Within LAK + a Boltzmann-Landauer line model, a polycrystalline RhAl (CsCl structure) interconnect line with a 1 nm insulating liner (aspect ratio 2, 295 K, diffuse walls, grain length = line width) (remark: not checked against measurements; some of the line model's inputs missed their lab checks; the grain boundaries' resistance may not be converged) is found to have a resistance per length (8 nm wide trench) of 11300 Ω/μm, a resistance per length (10 nm wide trench) of 5120 Ω/μm, a resistance per length (15 nm wide trench) of 1330 Ω/μm, a resistance per length (20 nm wide trench) of 539 Ω/μm, a resistance per length (50 nm wide trench) of 36.3 Ω/μm and a resistance per length (12 nm wide trench) of 2760 Ω/μm.
Within LAK + a Boltzmann-Landauer line model, a polycrystalline bcc W interconnect line with a 1 nm nonconducting liner (trench twice as deep as wide, 295 K, diffuse walls, no grain boundaries) (remark: not checked against measurements; some of the line model's inputs missed their lab checks) is found to have a resistance per length (12 nm wide trench) of 586 Ω/μm.
Within PBEsol + a Boltzmann-Landauer line model, a polycrystalline C11b WSi2 interconnect line with a 0.5 nm nonconducting liner (aspect ratio 2, 295 K, diffuse walls, grain length = line width) (remark: not checked against measurements; some of the line model's inputs missed their lab checks; the grain boundaries' resistance may depend on the cell; the grain boundaries' resistance may not be converged; another form of a grain boundary would change it) is found to have a resistance per length (8 nm wide trench) of 27900 Ω/μm, a resistance per length (10 nm wide trench) of 13600 Ω/μm, a resistance per length (15 nm wide trench) of 3820 Ω/μm, a resistance per length (20 nm wide trench) of 1590 Ω/μm and a resistance per length (50 nm wide trench) of 109 Ω/μm.
a polycrystalline C11b MoSi2 interconnect line with a 1 nm nonconducting liner (trench twice as deep as wide, 295 K, diffuse walls, grain length three times the conductor's width) was studied in PBEsol + a Boltzmann-Landauer line model (remark: not checked against measurements; some of the line model's inputs missed their lab checks; the grain boundaries' resistance may depend on the cell; the grain boundaries' resistance may not be converged), where its resistance per length (12 nm wide trench) equals 5940 Ω/μm.
a polycrystalline MnP-type NiSi interconnect line with a 1 nm nonconducting liner (trench twice as deep as wide, 295 K, diffuse walls, grains as long as the conductor is wide) was studied in r2SCAN + a Boltzmann-Landauer line model (remark: not checked against measurements; some of the line model's inputs missed their lab checks; the grain boundaries' resistance may not be converged; the grain boundaries' resistance may depend on the cell), where its resistance per length (8 nm wide trench) equals 6600 Ω/μm, its resistance per length (10 nm wide trench) equals 3090 Ω/μm, its resistance per length (15 nm wide trench) equals 860 Ω/μm, its resistance per length (20 nm wide trench) equals 369 Ω/μm, its resistance per length (50 nm wide trench) equals 32.2 Ω/μm and its resistance per length (12 nm wide trench) equals 1710 Ω/μm.
Within LAK + a Boltzmann-Landauer line model, a polycrystalline fcc Cu interconnect with a 1 nm non-conducting liner (trench twice as deep as wide, 295 K, diffuse walls, grain length three times the conductor's width) (remark: not checked against measurements; some of the line model's inputs missed their lab checks; the grain boundaries' resistance may not be converged; the grain boundaries' resistance may depend on the cell) is found to have a resistance per length (12 nm wide trench) of 313 Ω/μm.
a polycrystalline fluorite NiSi2 interconnect line with a 0.5 nm nonconducting liner (aspect ratio 2, 295 K, diffuse walls, grain length = line width) was studied in PBEsol + a Boltzmann-Landauer line model (remark: not checked against measurements; some of the line model's inputs missed their lab checks; the grain boundaries' resistance may not be converged), where its resistance per length (8 nm wide trench) equals 6520 Ω/μm, its resistance per length (10 nm wide trench) equals 3280 Ω/μm, its resistance per length (15 nm wide trench) equals 989 Ω/μm, its resistance per length (20 nm wide trench) equals 438 Ω/μm and its resistance per length (50 nm wide trench) equals 39.6 Ω/μm.
Within PBEsol + a Boltzmann-Landauer line model, a polycrystalline NiAl (CsCl structure) interconnect line with a 0.5 nm insulating liner (aspect ratio 2, 295 K, diffuse walls, grain length = line width) (remark: not checked against measurements; some of the line model's inputs missed their lab checks; the grain boundaries' resistance may not be converged; the grain boundaries' resistance may depend on the cell) is found to have a resistance per length (8 nm wide trench) of 2190 Ω/μm, a resistance per length (10 nm wide trench) of 1130 Ω/μm, a resistance per length (15 nm wide trench) of 358 Ω/μm, a resistance per length (20 nm wide trench) of 164 Ω/μm and a resistance per length (50 nm wide trench) of 16.5 Ω/μm.
a polycrystalline θ-CuAl2 interconnect line with a 0.5 nm nonconducting liner (aspect ratio 2, 295 K, diffuse walls, grain length = line width) was studied in r2SCAN + a Boltzmann-Landauer line model (remark: not checked against measurements; some of the line model's inputs missed their lab checks; the grain boundaries' resistance may not be converged), where its resistance per length (8 nm wide trench) equals 2430 Ω/μm, its resistance per length (10 nm wide trench) equals 1240 Ω/μm, its resistance per length (15 nm wide trench) equals 386 Ω/μm, its resistance per length (20 nm wide trench) equals 175 Ω/μm and its resistance per length (50 nm wide trench) equals 17.2 Ω/μm.
a polycrystalline fcc Ag interconnect line with a 1 nm nonconducting liner (trench twice as deep as wide, 295 K, diffuse walls, grain length a third of the conductor's width) was studied in LAK + a Boltzmann-Landauer line model (remark: not checked against measurements; some of the line model's inputs missed their lab checks; the grain boundaries' resistance may not be converged; the grain boundaries' resistance may depend on the cell), where its resistance per length (12 nm wide trench) equals 578 Ω/μm.
Within PBEsol + a Boltzmann-Landauer line model, a polycrystalline fcc Al interconnect with a 1 nm non-conducting liner (trench twice as deep as wide, 295 K, diffuse walls, no grain boundaries) (remark: not checked against measurements; some of the line model's inputs missed their lab checks) is found to have a resistance per length (12 nm wide trench) of 252 Ω/μm.